First-principles data

crystal  space group  case  functional  remark  result
wurtzite AlN  P63mc  P on Al's site, net spin 0 μB at charge 0 and 1 μB at charge -1  HISS  one charge is never the lowest (negative U); such values missed their lab check  structural relaxation energy of the q = 0 state from the atomic positions of the q = -1 state 2.22 eV; Huang–Rhys factor in charge state 0, starting from the geometry of charge state -1 32; accepting-mode phonon energy ħΩ for charge state 0, along the 0/-1 configuration coordinate 66 meV; structural relaxation energy of the q = -1 state from the atomic positions of the q = 0 state 1.72 eV; Huang–Rhys factor in charge state -1, starting from the geometry of charge state 0 41; accepting-mode phonon energy ħΩ for charge state -1, along the 0/-1 configuration coordinate 38 meV
BN  F-43m  Mg on B's site next to interstitial H, charge -1, spin 1/2, about C3v symmetry, nucleus: N with 4 B at 1.54 to 1.61 Å, 1.83 Å from the atom with the most spin, mean of 3 alike  HSE06  this charge is never the stable one  ¹⁴N Fermi contact hyperfine constant 23.9 MHz; ¹⁴N anisotropic hyperfine constant b (A∥ = a + 2b) 3.06 MHz; CQ(¹⁴N) 0.24 MHz; asymmetry parameter η 0.41; integrated spin magnetization in the atom's Voronoi volume 0.053 electrons; spin-up minus spin-down s occupation in the atom's PAW sphere 0.008 electrons
TaAs  I41md  free-standing 1.17 nm thick (001) film, 8 atomic layers, unlike faces with the top one Ta-terminated, with 8.4 N atoms/nm² adsorbed in an ordered layer on the top face  r2SCAN  not checked against measurements; for the clean film: magnetic here, unlike the bulk, perhaps spuriously  energy of adsorption per nitrogen atom from 1/2 N2, negative when bound, neglecting zero-point vibrations -1.40 eV
atomic C on the Ni-terminated δ-Ni2Si(100) surface  -  axes b < a < c, 1.9 C atoms/nm², most stable site  r2SCAN+rVV10 on rescaled rev-vdW-DF2 geometries  the same calculation in rev-vdW-DF2 missed its lab check on pure metals; the clean slab may be magnetic  ΔE_ads(C) vs. CH4(g) − 2 H2(g) (< 0 exothermic) 2.63 eV
pristine Pd(111)  -  Si atom (in C3H9Si; bonded to 3 C, and to Pd of the surface) of reacted SiHMe3 (split into C3H9Si (on Pd) and H (on Pd)), coverage 0.95 per nm²  r2SCAN ΔSCF on r2SCAN+rVV10 geometries  not checked against measurements; other products may be lower  core-level Si 2p3/2 binding-energy shift (relative to Si bonded to H and 3 C in gaseous SiHMe3, after adding the adsorbate-free surface's work function) -1.55 eV; initial-state part of the Si 2p3/2 shift (relative to Si bonded to H and 3 C in gaseous SiHMe3, after adding the adsorbate-free surface's work function) 1.23 eV; final-state (screening) part of the Si 2p3/2 shift (relative to Si bonded to H and 3 C in gaseous SiHMe3, after adding the adsorbate-free surface's work function) -2.78 eV
rhombohedral LAO  -  Si at an interstitial site, in the lowest form on its migration path  r2SCAN  rough, as the host's stress is far from linear; depends on the cell's size; a rival form or path lies close; not checked against measurements  Ω_rel for q = +4 with EF at the valence-band maximum 28.1 Å^3; defect relaxation volume in charge state +4 at EF = E_CBM 24.3 Å^3
bare Ir(111)  -  band of the Mo-Cl stretch of Cl bonded to Mo (one mode per cell) at the reacting site after the step MoO2Cl2 → MoOCl2* + O*, 1.0 nm² cell  PBEsol  the product may have lower forms  mean bond length ⟨r⟩ of the stretching bonds 2.249 Å
Janus monolayer of SnS-type PbSnSe2 with the SnSe half above and the PbSe half below  -  relaxed from a polar start  r2SCAN  not checked against measurements  Z_eff per metal atom over its polar displacement 4.8 e
4H-silicon carbide  -  substitutional Au impurity at the Si site, 4H polytype, charge -1, spin 1, on the hexagonal site of Si, about Cs symmetry, nucleus: C with 4 Si at 1.87 to 1.89 Å, 4.78 Å from the atom with the most spin, mean of 2 alike  r2SCAN on HSE06 geometries  the ground state is unsure; in a test radical the isotropic part was over 25% off the all-electron value  A_iso(¹³C) 9.76 MHz; anisotropic ¹³C HFC A_aniso (A∥ = A_iso + 2A_aniso) 1.81 MHz
nickel monosilicide  Pnma  random substitution of silicon by antimony, 12.0 per 100 lattice sites, or 24% of the Si sites  PBEsol  a cell changed shape, which a film might not allow  ρ_calc 6.90 g/cc; volume change relative to the perfect crystal with the same number of lattice sites (uncertainty at least 0.5 percentage points) 11.1 %
CH3N(CH)CH3 adsorbed on Al-terminated D023-ZrAl3(110)  -  -  RPBE//rev-vdW-DF2  the same calculation in rev-vdW-DF2 missed its lab check  formation energy relative to CH4(g), NH3(g) and H2(g) 4.07 eV
monoclinic hafnia  P21/c  substitutional C impurity at the O site paired with a substitutional Sn impurity at the Hf site, on the O site with 3 Hf neighbours at a mean 2.08 Å, net spin 0 μB at charge +2 and 1 μB at charge +1, in a metastable form at charge +2  HSE06  a lower electronic state was found; one charge is never the lowest (negative U); such values missed their lab check  photoluminescence linewidth at 0 K for recombination of a conduction-band electron with the defect in charge state +2 0.56 eV
zinc blende cadmium telluride  F-43m  substitutional Ru impurity at the Cd site, net spin 0 μB at charge +2 and 1 μB at charge +1  HSE06  such values missed their lab check  structural relaxation energy of the q = +2 state from the atomic positions of the q = +1 state 0.28 eV; Huang–Rhys factor in charge state +2, starting from the geometry of charge state +1 32; accepting-mode phonon energy ħΩ for charge state +2, along the +2/+1 configuration coordinate 8 meV; structural relaxation energy of the q = +1 state from the atomic positions of the q = +2 state 0.30 eV; Huang–Rhys factor in charge state +1, starting from the geometry of charge state +2 32; accepting-mode phonon energy ħΩ for charge state +1, along the +2/+1 configuration coordinate 9 meV
Si3N4 on Si(111)  -  Si atom (bonded to 3 N at 1.76 to 1.87 Å and 1 Si at 2.50 Å; 2.1 Å from the defect's centre; 1.1 Å into the amorphous Si3N4 from the interface) at an N vacancy (charge -1; 1.2 Å into the amorphous Si3N4 from the interface) in a stack  HSE06 ΔSCF  atoms' shifts narrowly missed their lab check; one small model of the interface; the frozen core made Si's shifts 12% too large in test molecules; includes this model's interface dipole  Si 2p core-level binding-energy shift ΔEB from the average peak position inside the pristine silicon 0.54 eV
InGaZnO4 in the amorphous state  -  Ga atom (bonded to 4 O; 2.89 Å from the defect) at an O vacancy holding one H (charge -1; as H on metal; the missing O was bonded to 1 Ga and 3 Zn; nearest metals Zn at 1.6 Å, Zn at 1.8 Å, Ga at 1.9 Å, Zn at 2.0 Å and In at 3.4 Å)  r2SCAN  not checked against measurements; a learned potential made the glass; metals trap two of the electrons, and in HSE06 such forms are almost never as stable as charge +1; without the cell's charged background, about 0.2 eV higher per unit of positive charge; with the core hole its sign may differ  Ga 1s binding energy shift in the initial-state approximation, relative to the Ga mean in the pristine film 0.10 eV; initial-state Ga 1s core-level shift (CLS) from the same atom's binding energy in the pristine structure -0.11 eV
(101) surface of α-cristobalite SiO2 with 4.9 Q³ silanols/nm²  -  band of the O-H stretch of weakly hydrogen-bonded OH bonded to In and Si (one mode per cell) at the reacting site after the step O-SiMe3* + InMe3 → O-InMe2* + SiMe4 (earlier: SiMe3(NMe2) binds at O-H and loses NMe2 as HNMe2), 1.6 nm² cell  r2SCAN+rVV10  such values missed their lab check in r2SCAN+rVV10; the product may have lower forms  harmonic vibrational wavenumber ν̃ 3606 1/cm; harmonic wavenumber with deuterium substituted for hydrogen 2626 1/cm